Calculated properties

formula & space group & system & functional & result \\
\hline
tetragonal TiVGe & I4/mmm, No. 139 & +1% uniaxial strain along [100], other dimensions held & HSEsol & DOS near E_F (about ±0.2 eV) 0.405 states/eV per atom; total energy per atom referenced to zero strain 1.035 meV atom⁻¹; applied uniaxial stress (σ > 0 for tension) 1.995 GPa \\
cubic CaCd₃ & Pm3̄m, No. 221 & - & GGA-PBEsol & DOS near E_F (about ±0.2 eV) 0.570 states/eV per atom; average band velocity magnitude at E_F 8.010 10⁵ m/s; direction-averaged Drude plasma frequency 7.491 eV; ⟨ρλ⟩ (orientational average) 8.754 10⁻¹⁶ Ω m² \\
SrCaAu2Zn & Imm2 & +1% uniaxial strain along [001] & GGA-PBEsol & DOS near E_F (about ±0.2 eV) 0.457 states/eV per atom; total energy per atom referenced to zero strain 0.480 meV atom⁻¹; applied uniaxial stress (σ > 0 for tension) 0.619 GPa \\
hexagonal BaNi₃Ag₂ & P6/mmm, No. 191 & - & SCAN & DOS near E_F (about ±0.2 eV) 0.943 states/eV per atom \\
tetragonal CaMg₂Ga₄ & I4/mmm, No. 139 & - & GGA-PBEsol & DOS near E_F (about ±0.2 eV) 0.458 states/eV per atom \\
trigonal Sn₂Ge₃C & P3m1, No. 156 & +2.4% biaxial strain in the (10-10) plane, other dimensions held & MS0 & DOS near E_F (about ±0.2 eV) 0.108 states/eV per atom \\
tetragonal MgLa₂InN & P4/mmm, No. 123 & - & GGA-PBEsol & DOS near E_F (about ±0.2 eV) 0.368 states/eV per atom; arithmetic mean of the Voigt and Reuss shear moduli 44.78 GPa; Hill-averaged Young's modulus 111.4 GPa; elastic modulus C11 154.4 GPa; elastic modulus C12 25.19 GPa; elastic modulus C13 52.31 GPa \\
trigonal In₄NAs₂Sb & P3m1, No. 156 & - & BEEF-vdW & DOS near E_F (about ±0.2 eV) 0.155 states/eV per atom \\
tetragonal AlLaZnIn₂ & I4̄m2, No. 119 & - & OFR2 & DOS near E_F (about ±0.2 eV) 0.327 states/eV per atom \\
rhombohedral NiAgCu₃ & R3m, No. 160 & - & TASK & DOS near E_F (about ±0.2 eV) 0.440 states/eV per atom; spin polarization ratio near the Fermi energy -37.10 %; largest local spin magnetic moment μ_spin 0.562 μB \\
orthorhombic ordered Ti₀.₅Hf₀.₅Si & Pmc2₁, No. 26 & on the lattice of TiNbSi2 & vdW-DF3-opt1 & DOS near E_F (about ±0.2 eV) 0.251 states/eV per atom \\
rhombohedral Ga₃B₂P₃Sb₂ & R3m, No. 160 & +1% biaxial strain in the (0001) plane, other dimensions held & HSE06 hybrid DFT & DOS near E_F (about ±0.2 eV) 0.060 states/eV per atom; total energy per atom referenced to zero strain 2.487 meV atom⁻¹; mean in-plane normal stress in the tension-positive convention 1.967 GPa \\
cubic V₆PtMg & Pm3̄, No. 200 & - & GGA-PBEsol & DOS near E_F (about ±0.2 eV) 1.291 states/eV per atom; arithmetic mean of the Voigt and Reuss shear moduli 74.86 GPa; Hill-averaged Young's modulus 198.2 GPa; elastic modulus C11 323.6 GPa; elastic modulus C12 119.0 GPa; elastic modulus C44 60.63 GPa \\
rhombohedral SrCaPt₃Zn & R3m, No. 160 & -1.5% uniaxial strain along [1-100] & r2SCAN+SOC & DOS near E_F (about ±0.2 eV) 0.283 states/eV per atom; total energy per atom referenced to zero strain 2.286 meV atom⁻¹; applied uniaxial stress (σ > 0 for tension) -2.590 GPa \\
tetragonal ordered Si₁.₅Ge₀.₅C & I4̄m2, No. 119 & - & rVV10 & DOS near E_F (about ±0.2 eV) 0.195 states/eV per atom \\
tetragonal BaMg₂Au₂ & I4/mmm, No. 139 & - & rSCAN & DOS near E_F (about ±0.2 eV) 0.439 states/eV per atom \\